DFT results

rhombohedral FITeZr [R3m, no. 160] by DFT-LDA -> harmonic mean of the directional hole effective masses 0.774 mₑ